DFT results

ordered Sn0.75Ge0.25S1.5Se0.5 (P1, No. 1) was studied in r2SCAN+D3(BJ), where its mixing energy relative to Sn2S3Se and Ge2S3Se in the C2 structure equals 0.444 meV per atom.